Crystal & Space group & Method & Result \\
\hline
SbPO$_4$ & P2$_1$/m, no. 11 & r2SCAN with independent particles and G0W0's gap & independent-particle electronic dielectric constant 3.10 \\
LaBr3(ClO2)2 & P2/m & derived from perturbation theory for the dielectric response (r2SCAN) & in-plane birefringence Δn 0.813 \\
SrMgBiH & P$\bar{3}$m1, no. 164 & DFT (PBEsol) & cell volume per atom 24.7 A^3/atom \\
3R-MoS$_2$ & R3m, no. 160 & hybrid DFT (HSE06) & assured hole DOS mass m$_{dh}$ calculated with the HSE06 hybrid functional 0.61 m₀; average effective mass of holes parallel to the layers from HSE06 0.54 m₀ \\